formula; symmetry; case; method; remark; result
a-InGaO (In:Ga = 2:1); -; "H atom (neighbours Ga at 1.53 Å (which has 3 O), In at 2.42 Å (5 O); nearest O at 2.45 and 2.56 Å; H at 2.17 Å) at an O vacancy holding two H (charge 0; as two H on metals; the missing O was bonded to 2 In and 2 Ga; nearest metals In at 1.9 Å, Ga at 2.1 Å, In at 2.1 Å, Ga at 2.9 Å and Ga at 3.4 Å)"; LAK on r2SCAN geometries; "such values missed their lab check, which had only other elements; a learned potential made the glass; includes a lasting rearrangement of the glass"; "²H quadrupolar coupling constant (C_Q) 0.087 MHz; EFG asymmetry parameter η 0.08"
Y_Hf near the a-HfO₂/a-InGaZn₄O₇ interface; -; a-HfO₂ side, 0.7 Å from interface 1, site with 5 O nearest neighbors; TASK; "one site in one model; involves a charge at which the stack's own anions bond to each other; the same calculation in HSE06 missed its lab check"; effective electron correlation energy, U_eff, of the defect in charge state 0 0.00 eV
gaseous RhH(PF3)4; -; 10 Pa in N₂ carrier gas at 100 Pa; unimolecular rate theory on ωB97M-V//PBE0-D3(BJ); this method missed its lab check on main-group rates; log10 of the upper limit to the total single-step unimolecular decomposition rate in s⁻¹ at 100 °C 2.6
O vacancy with added 2 H near the interface of amorphous Al2O3 on SnO(001); -; z = 2.7 Å into SnO, with z = 0 at interface 1; HSE06+D3(BJ); "one site in one model; the passivant doesn't stay bonded at the defect; this method missed its lab check"; 119Sn isotropic hyperfine interaction at the main spin-bearing atom, charge state +1 653.7 MHz
TiCpCl3 adsorbed on Al-terminated Al3Ti(110) precovered with 8.6 Cl per nm²; -; slab cell with a surface area of 1.4 nm²; RPBE//rev-vdW-DF2; "the same calculation in rev-vdW-DF2 missed its lab check on clean surfaces; the surface itself rearranges; an adsorbed state may be short-lived; may include a further rebuilding of the surface; the layer is metastable; it binds differently on the clean surface"; ΔE_ads relative to the clean surface (positive = weaker adsorption) 0.79 eV
zinc-blende InSb; -; Br dopant on a Sb site; DD-RSH-CAM + a hydrogenic model with r2SCAN's band mass; "an unsure finite-size correction; spin-orbit coupling matters here, and is left out; this method missed its lab check"; "(+1/+2) defect level above the top of the valence band 0.44 eV; (+1/+2) defect level below the bottom of the conduction band 0.00 eV; (0/+1) defect level above the top of the valence band 0.44 eV; (0/+1) defect level below the bottom of the conduction band 0.00 eV"
GaAl7N8; Cm; interstitial Mn, an ordered alloy; r2SCAN with HSE06 band edges; "a lower state may be missing; a charge may not be stable"; minimum stable charge q_min -2 e
regular Si-Si bond with added 2 H near the interface of SiO₂ on Si₀.₇₅Ge₀.₂₅(001) strained to Si; -; z = 1.6 Å into Si₀.₇₅Ge₀.₂₅, with z = 0 at interface 1; r²SCAN; "one site in one model; its depth differs with its charge; this method missed its lab check"; "relaxed Si-H bond length, charge 0 1.490 Å; ωe of the Si-H stretch, charge state 0 2155 cm-1; anharmonic Si–H stretching frequency, charge state 0 2077 cm-1; harmonic Si-D bond-stretching wavenumber, charge state q = 0 1551 cm-1; anharmonic Si–D stretching-mode wavenumber (q = 0) 1510 cm-1"
a-Si₃N₄ (NH₂ areal density = 4.3 nm⁻², NH areal density = 4.3 nm⁻²); -; "etch step (*N)2Si(OH)2 + H2O(g) → (*N)Si(OH)3 + *NH (H2O breaking the Si-N back bond; once the site has reacted with 1 H2O), attack on the 1.74 Å bond of the Si with pre-reaction bonds to O (1.65, 1.66 Å) and N (1.74, 1.74 Å), in a cell of 1.16 nm²"; RPBE//r2SCAN+rVV10; "r2SCAN+rVV10 missed its lab check on barriers; its edge-sharing tetrahedra may be unusually reactive; one patch of a glass that a learned potential made; one site of one small amorphous model; the surface is metastable, as it has a lower form"; "barrier height ΔE‡ above the adsorbed pre-reaction complex 1.44 eV; transition-state energy relative to the separated reactants 1.25 eV; back-reaction barrier 1.29 eV"
zinc blende GaN with Li on 12.5% of the cation sites and Si on 25% of the cation sites; -; stress-free, one quasi-random Ga30Si12Li6N48 cell; r2SCAN+rVV10; -; "average Bader charge per Ga atom 1.65 e; average Bader charge per Li atom 0.87 e; average Bader charge per Si atom 3.15 e; average Bader charge per N atom -1.93 e"
a-GaZnO (Ga:Zn = 5:1); -; "O atom (bonded to 3 Ga; 3.63 Å from the defect) at an O vacancy holding one H (charge +1; as H on metal; the missing O was bonded to 3 Ga; nearest metals Ga at 1.8 Å, Ga at 2.1 Å, Ga at 2.9 Å, Ga at 3.1 Å and Ga at 3.7 Å)"; r²SCAN; "such values missed their lab check; a learned potential made the glass; includes a lasting rearrangement of the glass"; "¹⁷O quadrupolar coupling constant C_Q 4.94 MHz; EFG asymmetry parameter η 0.40"
the aqueous cleavage of the Ti-N bond of TiF3-NH2 (a cluster model of the oxidised surface of a nitride of Ti) by HF; -; 3 further explicit waters, etchant at 1 mol/L, a path on which the metal first binds the new group; PBE0-D3(BJ)/SMD//B3LYP-D4; "this method missed its lab check; includes the metal's uptake of water; the metal may hold too few waters"; "free energy of the pre-reaction complex with respect to the isolated reactants at 25 °C -86.0 kJ/mol; Gibbs energy of activation for TS1 measured from the separated reactants (Ti-F formation and H transfer, 25 °C) -61.1 kJ/mol; G(intermediate) − G(separated reactants) at 25 °C (bond intact, new non-aqua ligand on the metal) -121.4 kJ/mol; relative free energy of TS2 at 25 °C (Ti-N cleavage, separated reactants taken as zero) -60.3 kJ/mol; ΔGPC relative to isolated reactants (T = 25 °C) -125.9 kJ/mol"
corundum (Al₂O₃); -; C–vacancy complex (C_Al–V_Al), charge +2, C1 but nearly C3 symmetry, local vibrational mode: the highest of 3; r²SCAN; "its lab check passed, but had no case like this; the ground state's spin is unsure; a nearby empty level may soften the modes too much"; "vibrational frequency in the harmonic approximation 1471 cm-1; harmonic vibrational wavenumber after ¹²C → ¹³C isotopic substitution of the defect's C 1428 cm-1; harmonic LVM frequency with one ¹⁶O located 1.29 Å from the defect C replaced by ¹⁸O 1458 cm-1"
Ta₃N₅ with an amorphous structure; -; reaction Ta-N + HCl → Ta-Cl + H-N of one molecule with one Ta-N bond, for one 1.97 Å Ta–N bond chosen for its low-energy transition state, attacked Ta coordinated by 5 N, leaving N by 3 Ta, Ta–N–Ta angles 100° and 135° to that bond; PBE0-D3(BJ) on r2SCAN+rVV10 geometries; "a learned potential made the glass; the molecule falls apart with no barrier; the attacked bond doesn't fully break"; calculated zone-center band gap of the reacted supercell 2.60 eV
(001)-oriented ferroelectric PbTiO₃ film (P4mm) sandwiched between short-circuited VN(001) electrodes; -; 16 cation planes thick, ending in TiO2 below and PbO above, rock-salt VN strained to fit the film, abrupt single-domain model, polarized toward the top interface; LDA on r2SCAN+rVV10 geometries; "not checked against measurements; the electrode is strained by up to 5.3%; sensitive to spin; carriers spilled into the film in r2SCAN+rVV10, so barriers and fields reflect a pinned band edge, not the interface"; through-thickness electric field in the film (positive along P, negative against it) -0.5 MV/cm
InGaZnO4 (R3m) with Ge on 4% of the Zn sites (4.9×10²⁰ cm⁻³); -; crystal with Ga and Zn in separate layers, periodic array of neutral dopants, at the undoped r2SCAN lattice, no spin-orbit coupling; TASK on r2SCAN geometries; not checked against measurements; Fermi energy above the conduction band edge for jellium doping of the pure host to the same electron density 1.061 eV
a-Si:H with C_H = 10 at.% (simulation cell: H₁₂Si₁₀₈); -; reaction Si-H + H2S → Si-SH + H2 of one molecule with one Si-H bond, typical bond of 1.5 Å, target Si with 1 H and 3 Si neighbours, departing H with 1 Si neighbours; r2SCAN+rVV10; "a learned potential made the glass; some cells of the glass have a lower form"; "ZPE of the transition state minus that of the free gas and the empty glass -0.01 eV; ZPE-corrected minus uncorrected reaction energy (relative to the free gas and the empty glass, by-product released to the gas phase) -0.07 eV"
an extra O atom in amorphous Ta39Al14N47; -; in one cell, at the most stable site, with nearby atoms Al 1.78, Al 1.81, Ta 2.18, Ta 2.29 Å away, without zero-point energy; RPBE on rescaled r2SCAN geometries; "not checked against measurements; a most stable site has a host atom moved to another place, and a lower one may have been missed; a learned potential made the glass"; E_sol (most stable site, per atom, vs. triplet O₂ gas) -3.92 eV
low quartz (SiO₂); -; Ir interstitial, charge +2, spin 1/2, about C1 symmetry, nucleus: Si with 4 O at 1.58 to 1.68 Å, 2.94 Å from the atom with the most spin; HSE06; -; spin density integrated over the atom's Voronoi cell 0.000 electrons
gallium-doped Hf₀.₅Zr₀.₅O₂ in the polar Pca2_1 phase, Ga on 12.5% of cation sites with compensating V_O on 3.12% of O sites; -; biaxially strained (+2%) (001) film, single Hf₁₄Zr₁₄Ga₄O₆₂ SQS, coherent polarization reversal, O-crossing path through Pbcm (cation planes traversed); HSE06 on r2SCAN+rVV10 geometries; "the polar phase is strongly distorted; includes an atom's hop to another site"; calculated band gap (at the transition state) 4.82 eV
zinc-blende GaAs; F4̄3m, cubic; vanadium dopant on a Ga site, charge -1, spin 3/2, about C3v symmetry, nucleus: Ga with 4 As at 2.42 to 2.46 Å, 3.93 Å from the atom with the most spin, mean of 3 alike; DD-PBE0 on HSE06 geometries; -; spin density integrated over the atom's Voronoi cell 0.008 electrons
Si₂H₆* → SiH₃SiH₂* + H* on Si-terminated PtSi(011) (b < a < c) with 5.1 F nm⁻² preadsorbed; -; slab cell with a surface area of 1.58 nm²; rev-vdW-DF2; "this method missed its lab check on clean surfaces' barriers; any barrier to entering the layer is left out"; transition-state energy referenced to the vapour-phase reactant -0.05 eV
added oxygen atom in amorphous Ta₅₀N₃₂O₁₈; -; individual cell, minimum-energy site, local environment: Ta at 2.05, 2.12, 2.14, 2.21 Å; r²SCAN; "a most stable site has a host atom moved to another place, and a lower one may have been missed; a learned potential made the glass"; "ω_min of the three O vibrational modes in the frozen-host approximation 361 cm-1; middle of the three O normal-mode frequencies in a rigid host 460 cm-1; wavenumber of the highest of three localised oxygen modes in a rigid host 561 cm-1"
dissociation of adsorbed Rh(CH₂CHCH₂) into adsorbed Rh(CH₂CHCH) and H on Rh(100); -; -; optB88-vdW//rev-vdW-DF2; this method puts whole depositions too far uphill; reaction energy relative to isolated adsorbed species, without coadsorbate interactions -0.05 eV